{"formula": "clean (0001) surface of ruthenium", "case": "surface Ru atom (bonded to 9 Ru, and to N and Ta of the adsorbate; 0.2 Å above the adsorbate-free surface's top heavy atom; one of 3 alike) beside the adsorbed product of the step Ta(NMe2)5 → Ta(NMe2)4* + NMe2*, surface concentration Γ = 0.99 nm⁻²", "xc": "r2SCAN+rVV10", "remark": "the product may have lower forms", "smallest bond length d(Ru–Ru) [angstrom]": 2.64, "length of the longest ruthenium–ruthenium bond [angstrom]": 2.89, "Ru–N bond length to the adsorbate [angstrom]": 2.21, "Ru–Ta bond length to the adsorbate [angstrom]": 2.77}